Computed values

We ran GGA-PBEsol on a neutral platinum-site vacancy (next to 4 Au and 8 Pt) in tetragonal Pt6AuGa (space group P4/mmm, #123) (periodic cell with 32 atoms) and found that its DOS within ~0.4 eV of EF is 0.877 states/eV per atom. When the (100) surface of orthorhombic Ba3GeO (space group Pnma, #62) (thickness t = 15.1 Å) is calculated with sX-LDA, the ionisation energy is 2.0 eV. We ran r²SCAN+SOC on the (11-20) surface of hexagonal V4InC2Sb (space group P-6m2, #187) (thickness t = 6.1 Å) and found that its DOS within ~0.2 eV of EF is 0.788 states/eV per atom. We ran LDA on the (010) surface of orthorhombic Cd3S2Te (space group Imm2, #44) (thickness t = 12.8 Å) and found that its ionisation energy is 5.4 eV. We ran PET-OMat-S (machine-learned potential) on a neutral C interstitial in Ni6In2C (space group Fm-3m) (36-atom cell, from the pure elements) and found that its defect formation energy is 0.9 eV. When KNa2P (space group Pmmn) is calculated with r²SCAN, the atomic volume is 28 Å³/atom. When rhombohedral Li4Pt3Si (space group R32, #155) is calculated with LAK, the DOS within ~0.4 eV of EF is 0.236 states/eV per atom. When the (11-20) surface of rhombohedral InGa4N2As3 (space group R3m, #160) (thickness t = 3.7 Å) is calculated with HSEsol, the computed minimum direct energy gap is 2.560 eV. When a (11-20) thin film of NbInS2 (approximately 8 Å thick, with V on the outermost Nb sites) is calculated with GGA-PBEsol, the net spin moment is 0.1 μB/atom. When cubic BeSeO (space group P2_13, #198) is calculated with HSE06+BSE, the n(589 nm) with excitonic effects is 3.115. We ran PET-OMat-S (machine-learned potential) on Mg2ScCu (space group I4/mmm) and found that its atomic volume is 20 Å³/atom. When chromium replacing molybdenum (site 1 of 2) in trigonal WTiMo2S8 (space group P3m1, #156) (substituted fraction x = 1/6) is calculated with r²SCAN, the DOS within ~0.4 eV of EF is 0.143 states/eV per atom.